First-principles data

a-InGaZnO4 (low density, 5.53 g/cc), O atom (bonded to 2 In and 1 Zn at 1.87 to 2.08 Å), pristine, quenched model 6; HSE06 on r2SCAN geometries (remark: such values missed their lab check; a learned potential made the glass); ¹⁷O quadrupolar coupling constant C_Q 4.80 MHz